NiUO$_{4}$ (space group Imma); HSE06 hybrid DFT; high-frequency relative permittivity: 5.06; index of refraction (n): 2.25; birefringence δ: 0.330; optical reflectivity at photon energies below E$_{g}$: 0.148; optical polarizability: 9.98 Å³ per formula unit
WTe2 (space group R3m); HSE06 hybrid DFT; high-frequency relative permittivity: 13.7; index of refraction (n): 3.70; birefringence δ: 1.351; optical reflectivity at photon energies below E$_{g}$: 0.330; optical polarizability: 15.0 Å³ per formula unit
CaBi$_{4}$O$_{9}$ (space group P2/c); HSE06 hybrid DFT; high-frequency relative permittivity: 5.36; index of refraction (n): 2.31; birefringence δ: 0.100; optical reflectivity at photon energies below E$_{g}$: 0.157; optical polarizability: 29.1 Å³ per formula unit
Fe$_{12}$O$_{13}$ (space group P1); HSE06 hybrid DFT; high-frequency relative permittivity: 5.38; index of refraction (n): 2.32; birefringence δ: 0.106; optical reflectivity at photon energies below E$_{g}$: 0.158; optical polarizability: 36.9 Å³ per formula unit
AgMgF$_{6}$ (space group P-1); HSE06 hybrid DFT; high-frequency relative permittivity: 3.31; index of refraction (n): 1.82; birefringence δ: 0.247; optical reflectivity at photon energies below E$_{g}$: 0.084; optical polarizability: 10.3 Å³ per formula unit
Y$_{2}$CrVO$_{8}$ (space group F222); HSE06 hybrid DFT; high-frequency relative permittivity: 3.89; index of refraction (n): 1.97; birefringence δ: 0.206; optical reflectivity at photon energies below E$_{g}$: 0.107; optical polarizability: 18.6 Å³ per formula unit
Ca$_{5}$GeSe$_{6}$ (space group C2/m); r2SCAN and r2SCAN+rVV10; high-frequency relative permittivity: 6.27; ionic contribution to the dielectric constant: 22.6; index of refraction (n): 2.50; birefringence δ: 0.006; optical reflectivity at photon energies below E$_{g}$: 0.184; optical polarizability: 46.2 Å³ per formula unit
orthorhombic lanthanum dititanate (space group Cmc2$_{1}$); r2SCAN meta-GGA; high-frequency relative permittivity: 5.15; ionic contribution to the dielectric constant: 53.6; index of refraction (n): 2.27; birefringence δ: 0.101; optical reflectivity at photon energies below E$_{g}$: 0.151; optical polarizability: 19.3 Å³ per formula unit